First-principles data

Formula & Case & Functional & Remark & Result \\
\hline
water-induced Si–Ge bond scission in aqueous SiH(GeH₃)(SiH₃)-GeH₃ (a molecular model of SiGe) & 3 further explicit waters, in pure water, associative path & ωB97M-V/C-PCM//B3LYP-D4 & this method missed its lab check; rough, as its top isn't a saddle; ωB97M-V's barriers for Ge and SiGe are far above those from measured etch rates & largest free energy barrier at 25 °C measured from the reactants or any preceding minimum 136.0 kJ/mol; lg(k/s⁻¹) per bond from Eyring theory in pure H2O at 25 °C -11.0 \\
HO₂⁻-mediated Ge–Ge bond oxidation of the Ge model cluster Ge(GeH₃)₃–GeH₃ in water & 3 further explicit waters, etchant at 1 mol/L, multistep oxidation & ωB97M-V/SMD//B3LYP-D4 & this method missed its lab check; ωB97M-V's barriers for Ge and SiGe are far above those from measured etch rates & largest free energy barrier at 25 °C measured from the reactants or any preceding minimum 112.6 kJ/mol; log10 of the Eyring rate constant per bond (s⁻¹) at 25 °C and 1 M etchant -6.9; base-10 logarithm of the second-order rate constant per bond in L/(mol·s) from the Eyring equation at 25 °C and infinite dilution -6.9 \\
aqueous cleavage of the Sn-O bond of Sn(CH3)(OH)2-OSn(OH)2CH3 (a cluster model of a tin-oxo resist) by acetic acid & 3 further explicit waters, etchant at 1 mol/L, a path on which the metal first binds the new group & r²SCAN-D4/SMD//B3LYP-D4 & this method missed its lab check; rough, as its top isn't a saddle; the metal has fewer neighbors than in many solids, so may react far more easily than its film; the metal may hold too few waters; ωB97M-V's barriers on metals are below measured ones; forms with a further bridge, which can be much lower, were left out & largest free energy barrier at 25 °C measured from the reactants or any preceding minimum 23.5 kJ/mol; log10 of the Eyring rate constant per bond (s⁻¹) at 25 °C and 1 M etchant 8.7 \\
the aqueous cleavage of the In-As bond of In(OH)2(H2O)-AsH2 (a cluster model of InAs) by OH⁻ & 3 further explicit waters, etchant at 1 mol/L, hydrolysis & DLPNO-CCSD(T)/CBS//B3LYP-D4 plus ωB97M-V/SMD solvation & this method missed its lab check; the metal has fewer neighbors than in many solids, so may react far more easily than its film; the metal may hold too few waters; ωB97M-V's barriers on metals are below measured ones & largest free energy barrier at 25 °C measured from the reactants or any preceding minimum 113.6 kJ/mol; log10 of the Eyring rate constant per bond (s⁻¹) at 25 °C and 1 M etchant -7.1 \\
aqueous cleavage of the Si-N bond of Si(NH2)3-N(SiH3)2 (a cluster model of silicon nitride) by HO2⁻ (keeping its O-O bond) & 3 further explicit waters, etchant at 1 mol/L, associative path & LC-ωPBE-D3(BJ)/SMD//B3LYP-D4 & this method missed its lab check; ωB97M-V's Si-N barriers are far below those from measured etch rates & largest free energy barrier at 25 °C measured from the reactants or any preceding minimum 78.2 kJ/mol; log10 of the Eyring rate constant per bond (s⁻¹) at 25 °C and 1 M etchant -0.9 \\
breaking of the silicon-silicon bond in SiH(SiH₃)₂-SiH₃ (a molecular model of silicon) by liquid water & 3 further explicit waters, in pure water, direct path with no adduct & PBE0-D3(BJ)/SMD//B3LYP-D4 & this method missed its lab check & largest free energy barrier at 25 °C measured from the reactants or any preceding minimum 137.1 kJ/mol; lg(k/s⁻¹) per bond from Eyring theory in pure H2O at 25 °C -11.2 \\
hydrolysis of the Si–C bond of Si(OH)₃-CH₃ (a low-k organosilicate cluster model) in aqueous solution & 3 further explicit waters, in pure water, an alternative to the lowest path found, direct path with no adduct & r²SCAN-D4/SMD//B3LYP-D4 & this method missed its lab check & largest free energy barrier at 25 °C measured from the reactants or any preceding minimum 187.2 kJ/mol \\
the aqueous cleavage of the Si-Ge bond of Si(GeH3)2F-GeH3 (a cluster model of SiGe) by F⁻ & 3 further explicit waters, etchant at 1 mol/L, associative path & LC-ωPBE-D3(BJ)/SMD//B3LYP-D4 & this method missed its lab check; ωB97M-V's barriers for Ge and SiGe are far above those from measured etch rates & largest free energy barrier at 25 °C measured from the reactants or any preceding minimum 74.0 kJ/mol; log10 of the Eyring rate constant per bond (s⁻¹) at 25 °C and 1 M etchant -0.2 \\
oxidation of Si(GeH₃)(SiH₃)(OH)-H (a cluster analogue of SiGe) at its Si-H bond by ethaneperoxoic acid in aqueous media & 3 further explicit waters, etchant at 1 mol/L, an alternative to the lowest path found, multistep oxidation & PBE0-D3(BJ)/SMD//B3LYP-D4 & this method missed its lab check & largest free energy barrier at 25 °C measured from the reactants or any preceding minimum 86.4 kJ/mol \\
the aqueous cleavage of the Ge-O bond of GeCl3-OGeH3 (a cluster model of GeO2) by HCl & 3 further explicit waters, etchant at 1 mol/L, its parts already together, an alternative to the lowest path found, associative path & PBE0-D3(BJ)/SMD//B3LYP-D4 & this method missed its lab check & largest free energy barrier at 25 °C measured from the reactants or any preceding minimum 59.0 kJ/mol \\
aqueous cleavage of the As-O bond of As(OH)2-OAs(OH)2 (a cluster model of the native oxide of a III-V compound of As) by HF with H3O⁺ & 3 further explicit waters, etchant at 1 mol/L, its parts already together, direct path with no adduct & r²SCAN-D4/SMD//B3LYP-D4 & this method missed its lab check & largest free energy barrier at 25 °C measured from the reactants or any preceding minimum 50.3 kJ/mol; lg(k/s⁻¹) per bond from Eyring theory at 25 °C and c(preassociated etchant) = 1 mol/L 4.0 \\
wet-etch step in which aqueous H₃PO₄ breaks the Ga-N bond of [Ga(OH)₃-NH₂]⁻ (model cluster for GaN at high pH) & 3 further explicit waters, etchant at 1 mol/L, a path on which the metal first binds the new group & PBE0-D3(BJ)/SMD//B3LYP-D4 & this method missed its lab check; the metal has fewer neighbors than in many solids, so may react far more easily than its film; the metal may hold too few waters; ωB97M-V's barriers on metals are below measured ones & largest free energy barrier at 25 °C measured from the reactants or any preceding minimum 38.9 kJ/mol; log10 of the Eyring rate constant per bond (s⁻¹) at 25 °C and 1 M etchant 6.0 \\
scission of the Si–O bond in the borosilicate glass model cluster Si(OH)₃-OB(OH)₂ by aqueous HF₂⁻ & 3 further explicit waters, etchant at 1 mol/L, associative path & ωB97M-V/SMD//B3LYP-D4 & this method missed its lab check & largest free energy barrier at 25 °C measured from the reactants or any preceding minimum 34.2 kJ/mol; log10 of the Eyring rate constant per bond (s⁻¹) at 25 °C and 1 M etchant 6.8; base-10 logarithm of the second-order rate constant per bond in L/(mol·s) from the Eyring equation at 25 °C and infinite dilution 6.8 \\
aqueous cleavage of the Zn-O bond of Zn(OH)(H2O)2-OGa(OH)2(H2O) (a cluster model of an oxide of In, Ga, Zn or Sn, such as IGZO or ITO) by oxalic acid & 3 further explicit waters, etchant at 1 mol/L, an alternative to the lowest path found, a path on which the metal first binds the new group & ωB97M-V/C-PCM//B3LYP-D4 & this method missed its lab check; rough, as a constrained structure stands in for a saddle; the metal has fewer neighbors than in many solids, so may react far more easily than its film; the metal may hold too few waters; ωB97M-V's barriers on metals are below measured ones; forms with a further bridge, which can be much lower, were left out & largest free energy barrier at 25 °C measured from the reactants or any preceding minimum 32.6 kJ/mol \\
aqueous cleavage of the Si-Si bond of Si(NH2)3-SiH3 (a cluster model of silicon-rich nitride) by HF & 3 further explicit waters, etchant at 1 mol/L, associative path & r²SCAN-D4/SMD//B3LYP-D4 & this method missed its lab check; probably overstates the barrier, as another protonated group would leave first & Gibbs free energy of activation ΔG‡ at 25 °C for the greatest climb from the reactants or any previously reached minimum (whether or not on the path) 69.8 kJ/mol; log10 of the Eyring rate constant per bond (s⁻¹) at 25 °C and 1 M etchant 0.6 \\
water-induced B–O bond scission in aqueous B(OH)₂-OB(OH)₂ (a molecular model of B₂O₃) & 3 further explicit waters, in pure water, associative path & PBE0-D3(BJ)/SMD//B3LYP-D4 & this method missed its lab check & largest free energy barrier at 25 °C measured from the reactants or any preceding minimum 47.9 kJ/mol; lg(k/s⁻¹) per bond from Eyring theory in pure H2O at 25 °C 4.4 \\